We ran PET-OMAD-S (machine-learned potential) on Y6As2Sb3Bi (C2/m) and found that its atomic volume is 27.2 A^3/atom.
We ran DFT (r2SCAN) on the cesium manganese vanadium fluoride CsMnVF₆ (P-31c, trigonal) and found that its highest spin moment of any atom is 4.602 Bohr magnetons and its energy per atom referenced to the P312 atomic arrangement is -0.121 meV/atom.
When ScCo₂Sn intermetallic (Pm-3m, cubic) is calculated with hybrid DFT (HSE06) (remark: doubtful: it includes the strain energy of another functional's geometry), the energy per atom referenced to the Fm-3m atomic arrangement is 140.0 meV/atom.
We ran DFT-PBEsol on Y3MnAl3SiGe (P-6) (spins alternating (10-11) planes) and found that its density is 4.899 g/cm3 and its mean nearest-neighbor separation is 2.715 angstrom.
When VMo3B4 (Cmc21) (Cmc21 order with 50% unlike pairs) is calculated with DFT-PBEsol, the formation energy from the elements is -0.63 eV per atom.
Experiment gives TaB (Cmcm) a band gap of 0 eV (a metal, no gap). When CrB-type tantalum monoboride is calculated with SOGGA, the calculated band-gap energy is 0.00 eV.
When Ga2Al2P3Sb (R3m) is calculated with evGW0@r2SCAN, the calculated Eg (direct) is 1.257 eV.
We ran DFT (r2SCAN) on MgPb4SSe4 (I4/m) (-0.5% biaxial strain in the (001) plane) and found that its atomic volume is 27.1 A^3/atom.
We ran DFT (r2SCAN) on Sr2MnReO6 (Fm-3m) (at 4 GPa) (remark: doubtful) and found that its average DOS within approximately ±0.2 eV of the Fermi level is 0.399 states/eV per atom, its spin polarization near the Fermi level is -28.82 % and its highest spin moment of any atom is 3.488 Bohr magnetons.
We ran DFT (r2SCAN) on the silver tin antimonide AgSn₂Sb (P4/mmm, tetragonal) and found that its average DOS within approximately ±0.2 eV of the Fermi level is 0.473 states/eV per atom and its average band velocity magnitude at EF is 10.58 10⁵ m/s.
We ran SevenNet-l3i5 (machine-learned potential) on Ti₂WCo₆Ni₃ intermetallic (R3m, rhombohedral) (remark: without LO-TO splitting) and found that its maximum zone-center phonon frequency (no LO-TO splitting) is 290 1/cm.
We ran SevenNet-l3i5 (machine-learned potential) on Ru₄NiRh₃Co₆ intermetallic (Pm, monoclinic) and found that its atomic volume is 12.7 A^3/atom.
When NbCoCu₄ intermetallic (F-43m, cubic) (biaxial ε∥ = +1.5%, (001) plane) is calculated with hybrid DFT (HSE06), the energy difference ΔE with respect to the unstrained lattice is 5.246 meV/atom and the avg. in-plane stress (+ = tension) is 4.410 GPa.
When CrNi₂Ga intermetallic (Pm-3m, cubic) is calculated with DFT (r2SCAN) (remark: not the ground state), the average DOS within approximately ±0.4 eV of the Fermi level is 0.797 states/eV per atom, the spin polarization near the Fermi level is 10.53 % and the highest spin moment of any atom is 2.899 Bohr magnetons.
We ran DFT-PBEsol on Sc₄CAs₂ (I4/mmm, tetragonal) and found that its formation energy from the elements is -1.01 eV per atom.
When DyPtPb intermetallic (F-43m, cubic) (using the DyAuPb cell parameters) is calculated with DFT-PBEsol, the mean nearest-neighbor separation is 2.935 angstrom and the ⟨d⟩ from the Pt site to its 8 NNs is 2.935 angstrom.
When CaAuGa₆ intermetallic (P4/mmm, tetragonal) (biaxial ε∥ = +1.5%, (001) plane) is calculated with DFT-PBEsol (remark: doubtful: the k-mesh, or the interpolation on it, may be too coarse), the average DOS within approximately ±0.2 eV of the Fermi level is 0.300 states/eV per atom.
We ran DFT-PBEsol on ScNiGa intermetallic (P-62m, hexagonal) and found that its atomic volume is 15.2 A^3/atom.
When Pb3S2Br2 (C2/m) is calculated with DFT-PBEsol, the atomic volume is 31.8 A^3/atom.
Measurements on unstrained S (orthorhombic, Fddd) find a band gap of 2.6 eV. When rhombohedral sulphur (R-3, rhombohedral) (biaxial ε∥ = -1.5%, (11-20) plane) is calculated with DD-r2SCANH, the calculated band-gap energy is 3.97 eV.
We ran DFT (r2SCAN) on IrSn₄ intermetallic (Ccce, orthorhombic) (ε_[001] = -2%, uniaxial) and found that its cell parameter a is 6.376 angstrom, its unit cell dimension b is 11.69 angstrom, its c is 6.178 angstrom, its density is 9.619 g/cm3, its mean nearest-neighbor separation is 2.750 angstrom and its distance from iridium to the closest atom in its first coordination shell is 2.750 angstrom.
We ran hybrid DFT (HSE06) on Rh (metallic rhodium) (biaxial ε∥ = -1%, (110) plane) and found that its average DOS within approximately ±0.2 eV of the Fermi level is 0.865 states/eV per atom, its average band velocity magnitude at EF is 8.211 10⁵ m/s, its energy difference ΔE with respect to the unstrained lattice is 5.094 meV/atom and its avg. in-plane stress (+ = tension) is -6.179 GPa.
When CaCu₄In₂Sn intermetallic (R-3m, rhombohedral) (using the CaPd₄In₂Sn cell parameters) is calculated with DFT-PBEsol, the mean nearest-neighbor separation is 2.753 angstrom and the mean distance between the Cu site and its first-shell neighbors is 2.962 angstrom.
When anti-Ruddlesden–Popper Ca₄As₂O (biaxial ε∥ = -0.75%, (100) plane) is calculated with TASK, the calculated Eg (direct) is 2.499 eV.